{"formula": "a-SiO2 (4.1 OH/nm²)", "case": "reaction Ru(tmm)(CO)3 → Ru(tmm)(CO)2* + CO (Ru(tmm)(CO)3 = tricarbonyl(trimethylenemethane)ruthenium) at a full inhibitor layer of trimethoxy(propyl)silane (bound by Si(nPr)(OMe)3 + H* → SiC5H13O2* + CH4O; 2.8 per nm²), 1.45 nm² cell, gas at 10 Pa", "xc": "transition-state theory on rev-vdW-DF2//r2SCAN+rVV10", "remark": "not checked against measurements; a structure isn't fully relaxed; from a constrained structure, not a true saddle; one patch of a glass that a learned potential made; the slab has a lower form; with estimated vibrations", "log10 of the rate constant of the reaction from the adsorbed state in s⁻¹ (250 °C)": -52.2}